ZrPtSi (Pnma, No. 62), +1% uniaxial strain along [001]; BEEF-vdW; calculated band-gap energy: 0.0 eV
LiScRhPt (F-43m, No. 216); r2SCAN meta-GGA; elastic modulus C44: 57.47 GPa; VRH Poisson's ratio: 0.347; polycrystalline longitudinal sound velocity: 4.432 km s⁻¹; S-wave velocity of the polycrystalline material: 2.143 km s⁻¹; Θ_D (elastic): 291.4 K
PrRhNiSnSb (P4/nmm); DFT (PBEsol); density: 9.180 g/cm3; mean nearest-neighbour distance: 2.659 Å; lattice parameter a: 4.313 Å; lattice constant c: 10.56 Å; average Pr-site bond length (16 nearest neighbors): 3.346 Å
In5As3S3 (Pmm2, No. 25); PBEsol+D3(BJ) (remark: doubtful: the gap is so narrow that the bands may be inverted); orientationally averaged effective hole mass (harmonic average): 0.094 mₑ
LuNiGa5 (P4/mmm, No. 123), +4.5% biaxial strain in the (001) plane; r2SCAN+SOC; cell volume per atom: 18 A^3/atom
BaCaSnBiO6 (F-43m, No. 216), at 3 GPa; OFR2; calculated band-gap energy: 0.0 eV
TiMo2AlC2 MAX phase; HSE06 hybrid DFT; cell volume per atom: 12 A^3/atom
Co2Pt2Ni3 (R-3m, No. 166), -3.6% uniaxial strain along [1-100]; DFT (PBEsol); cell volume per atom: 12 A^3/atom